First-principles data

Calculations on LaPt2GaGe in P4/nmm with r2SCAN yield an electrons per atom (filled shells, Ge 4p) of 2.8 and a band centre from the Fermi level (filled shells, Ge 4p) of -3.89 eV.
Calculations on K3Sc2SbTe6 in C2/m with r2SCAN+rVV10 yield an electrons per atom (filled shells, Sb 5p) of 2.6, an electrons per atom (filled shells, Te 5s) of 1.8, a band centre from the valence band top (filled shells, Te 5s) of -10.40 eV, an electrons per atom (filled shells, Te 5p) of 4.8 and a band centre from the valence band top (filled shells, Te 5p) of -1.86 eV.
With r2SCAN+rVV10, we obtain for WMo3Se4S4 in P3m1 an electrons per atom (filled shells, S 3p) of 4.3 and a band centre from the valence band top (filled shells, S 3p) of -4.09 eV.
Calculations on Ca2Ir4InSn3 in P-4m2 with r2SCAN yield an electrons per atom (filled shells, Ir 5d) of 8.3, a band centre from the Fermi level (filled shells, Ir 5d) of -2.46 eV, an electrons per atom (filled shells, In 5s) of 1.2, a band centre from the Fermi level (filled shells, In 5s) of -6.15 eV, an electrons per atom (filled shells, In 5p) of 2.1 and a band centre from the Fermi level (filled shells, In 5p) of -3.79 eV.
Calculations on Cs2NpTa3O12 in R-3m with r2SCAN yield an electrons per atom (filled shells, Cs 5p) of 6.0, a band centre from the valence band top (filled shells, Cs 5p) of -6.42 eV, an electrons per atom (filled shells, Np 6d) of 1.7, a band centre from the valence band top (filled shells, Np 6d) of -3.80 eV, an electrons per atom (filled shells, Np 5f) of 3.5 and a band centre from the valence band top (filled shells, Np 5f) of -2.48 eV.
With r2SCAN+rVV10, we obtain for C34H30N4O12 in P-1 an electrons per atom (filled shells, C 2p) of 2.6, a band centre from the valence band top (filled shells, C 2p) of -4.93 eV, an electrons per atom (filled shells, H 1s) of 0.6, a band centre from the valence band top (filled shells, H 1s) of -6.11 eV, an electrons per atom (filled shells, O 2p) of 4.8 and a band centre from the valence band top (filled shells, O 2p) of -4.01 eV.
Calculations on LaAu3(CN)6·3H2O in P63/mcm with r2SCAN+rVV10 yield an electrons per atom (filled shells, C 2p) of 2.5, a band centre from the valence band top (filled shells, C 2p) of -4.47 eV, an electrons per atom (filled shells, O 2p) of 4.9, a band centre from the valence band top (filled shells, O 2p) of -5.38 eV, an electrons per atom (filled shells, N 2p) of 3.6 and a band centre from the valence band top (filled shells, N 2p) of -4.00 eV.
With r2SCAN+U, we obtain for KLiPu2O4 in Cmcm an electrons per atom (filled shells, O 2p) of 4.9 and a band centre from the valence band top (filled shells, O 2p) of -4.06 eV.
With r2SCAN, we obtain for Ag2MgZr2F14 in C2/m an electrons per atom (filled shells, Ag 4d) of 9.3, a band centre from the valence band top (filled shells, Ag 4d) of -2.05 eV, an electrons per atom (filled shells, Zr 4d) of 1.5, a band centre from the valence band top (filled shells, Zr 4d) of -4.25 eV, an electrons per atom (filled shells, F 2p) of 5.6 and a band centre from the valence band top (filled shells, F 2p) of -3.13 eV.
Calculations on Sr2Ni4GeSb3 in P-4m2 with r2SCAN yield an electrons per atom (filled shells, Ni 3d) of 9.0, a band centre from the Fermi level (filled shells, Ni 3d) of -1.80 eV, an electrons per atom (filled shells, Ge 4s) of 1.6, a band centre from the Fermi level (filled shells, Ge 4s) of -8.44 eV, an electrons per atom (filled shells, Ge 4p) of 3.1 and a band centre from the Fermi level (filled shells, Ge 4p) of -3.10 eV.
Calculations on Ca6Al7O16F in I-42d with r2SCAN yield an electrons per atom (filled shells, Al 3p) of 0.7, a band centre from the valence band top (filled shells, Al 3p) of -2.73 eV, an electrons per atom (filled shells, O 2p) of 5.3, a band centre from the valence band top (filled shells, O 2p) of -1.69 eV, an electrons per atom (filled shells, F 2p) of 5.8 and a band centre from the valence band top (filled shells, F 2p) of -1.87 eV.
With r2SCAN, we obtain for Y2Co2SnC in Immm an electrons per atom (filled shells, Y 4d) of 2.0, a band centre from the Fermi level (filled shells, Y 4d) of -2.54 eV, an electrons per atom (filled shells, Co 3d) of 7.9, a band centre from the Fermi level (filled shells, Co 3d) of -1.95 eV, an electrons per atom (filled shells, Sn 5s) of 1.3 and a band centre from the Fermi level (filled shells, Sn 5s) of -8.32 eV.
Calculations on La2RhZn in P21/m with r2SCAN yield an electrons per atom (filled shells, La 5d) of 2.3, a band centre from the Fermi level (filled shells, La 5d) of -1.76 eV, an electrons per atom (filled shells, La 4f) of 0.2, a band centre from the Fermi level (filled shells, La 4f) of -1.67 eV, an electrons per atom (filled shells, Rh 4d) of 8.4 and a band centre from the Fermi level (filled shells, Rh 4d) of -2.47 eV.
Calculations on Sc7SbS5 in Cmcm with r2SCAN yield an electrons per atom (filled shells, Sc 3d) of 2.0, a band centre from the Fermi level (filled shells, Sc 3d) of -2.85 eV, an electrons per atom (filled shells, Sb 5s) of 1.5, a band centre from the Fermi level (filled shells, Sb 5s) of -10.14 eV, an electrons per atom (filled shells, Sb 5p) of 4.0 and a band centre from the Fermi level (filled shells, Sb 5p) of -3.32 eV.
With r2SCAN, we obtain for Ca7In2Ga in C2/c an electrons per atom (filled shells, In 5s) of 1.6, a band centre from the Fermi level (filled shells, In 5s) of -5.23 eV, an electrons per atom (filled shells, In 5p) of 3.7, a band centre from the Fermi level (filled shells, In 5p) of -1.09 eV, an electrons per atom (filled shells, Ga 4s) of 1.7 and a band centre from the Fermi level (filled shells, Ga 4s) of -5.66 eV.
With r2SCAN, we obtain for LaRuGa3 in Pm-3m an electrons per atom (filled shells, Ga 4s) of 1.1, a band centre from the Fermi level (filled shells, Ga 4s) of -6.91 eV, an electrons per atom (filled shells, Ga 4p) of 1.8 and a band centre from the Fermi level (filled shells, Ga 4p) of -3.36 eV.
With r2SCAN, we obtain for HfZr3Ge2 in Fmm2 an electrons per atom (filled shells, Ge 4p) of 3.0 and a band centre from the Fermi level (filled shells, Ge 4p) of -3.00 eV.
With r2SCAN, we obtain for BaTa2N4 in Cc an electrons per atom (filled shells, Ba 5p) of 6.0, a band centre from the valence band top (filled shells, Ba 5p) of -11.50 eV, an electrons per atom (filled shells, Ta 5d) of 2.8, a band centre from the valence band top (filled shells, Ta 5d) of -2.94 eV, an electrons per atom (filled shells, N 2p) of 4.2 and a band centre from the valence band top (filled shells, N 2p) of -2.06 eV.
Calculations on HgTiTeO6 in P-31c with r2SCAN yield an electrons per atom (filled shells, Te 5p) of 1.2, a band centre from the valence band top (filled shells, Te 5p) of -5.50 eV, an electrons per atom (filled shells, O 2p) of 5.0 and a band centre from the valence band top (filled shells, O 2p) of -2.67 eV.
Calculations on YCoNi in P-6m2 with r2SCAN yield an electrons per atom (filled shells, Y 4d) of 2.2, a band centre from the Fermi level (filled shells, Y 4d) of -2.36 eV, an electrons per atom (filled shells, Co 3d) of 7.9, a band centre from the Fermi level (filled shells, Co 3d) of -2.07 eV, an electrons per atom (filled shells, Ni 3d) of 8.9 and a band centre from the Fermi level (filled shells, Ni 3d) of -2.07 eV.
With r2SCAN, we obtain for Cs2AgF8 in C2/m an electrons per atom (filled shells, Cs 5p) of 6.0, a band centre from the valence band top (filled shells, Cs 5p) of -4.97 eV, an electrons per atom (filled shells, Ag 4d) of 8.4, a band centre from the valence band top (filled shells, Ag 4d) of -6.20 eV, an electrons per atom (filled shells, F 2p) of 5.5 and a band centre from the valence band top (filled shells, F 2p) of -2.34 eV.
With r2SCAN, we obtain for LaTaPt2Sn2 in Pmn21 an electrons per atom (filled shells, Pt 5d) of 8.8, a band centre from the valence band top (filled shells, Pt 5d) of -4.04 eV, an electrons per atom (filled shells, Sn 5s) of 1.4, a band centre from the valence band top (filled shells, Sn 5s) of -7.63 eV, an electrons per atom (filled shells, Sn 5p) of 2.9 and a band centre from the valence band top (filled shells, Sn 5p) of -2.78 eV.
Calculations on La2Pd3Zn4Al in P-4m2 with r2SCAN yield an electrons per atom (filled shells, Zn 3d) of 10, a band centre from the Fermi level (filled shells, Zn 3d) of -7.40 eV, an electrons per atom (filled shells, Al 3p) of 2.7 and a band centre from the Fermi level (filled shells, Al 3p) of -2.64 eV.
Calculations on Ta2VRu3 in Cmmm with r2SCAN yield an electrons per atom (filled shells, Ta 5d) of 3.8, a band centre from the Fermi level (filled shells, Ta 5d) of -3.22 eV, an electrons per atom (filled shells, V 3d) of 3.7, a band centre from the Fermi level (filled shells, V 3d) of -2.92 eV, an electrons per atom (filled shells, Ru 4d) of 7.3 and a band centre from the Fermi level (filled shells, Ru 4d) of -3.39 eV.